DFT results

Formula & Symmetry & System & Theory & Calculated VBM–CBM gap [eV] \\
\hline
Hf3C2P & P-3m1 & - & r2SCAN-L & 0.0 \\
InAl3Ga2N6 & Cm & - & DFT (LDA) & 2.6 \\
PbMgSeS & I4$_1$md & same cell size and shape as MgCdSeS & hybrid DFT (HSE06) & 0.9 \\
VInSe$_2$ & P$\bar{6}$m2 & under +0.75% shear between [0001] and [1$\bar{1}$00] & DFT (r2SCAN) & 0.0 \\
GaPSiSe & P3m1 & same cell size and shape as GaPSiS & rev-vdW-DF2 & 0.3 \\
Na$_2$AsPS$_4$ & P1 & uniaxial strain ε = -1% along [001] & DFT-PBEsol & 1.4 \\
CsRb3Te2 & P-4m2 & - & B3PW91 & 3.0 \\
NbHfBN & R3m & same cell size and shape as HfNbCN & DFT (r2SCAN) & 0.0 \\